Calculated properties

With PET-MAD-S 1.6 (machine-learned potential), we obtain for wurtzite magnesium telluride (+3% biaxial strain in the (0001) plane, other dimensions held) a strain energy per atom of 14.83 meV atom⁻¹ and an average of the two in-plane principal stresses (tension taken as positive) of 2.220 GPa.
With HSE, we obtain for Hf3TiCN3 in Pmmm, #47 a cell volume per atom of 11.3 Å³/atom.